DFT results

formula	case	method	remark	areal density of Al(film)–Pt(electrode) contacts [per nm²]	minimum distance between Al in the film and Pt in the electrode [Å]	interatomic distance averaged over Al(film)···Pt(electrode) contacts [Å]
parallel-plate capacitor of wurtzite-type Al$_{0.67}$Sc$_{0.33}$N(0001) with both Pt(111) plates grounded	8 cation planes thick, ordered alloy with zigzag chains of the rarer cation, at -1% biaxial strain, fcc Pt strained to fit the film, abrupt single-domain model, at the interface that the polarization points away from	r2SCAN+rVV10	not checked against measurements	11.1	3.04	3.06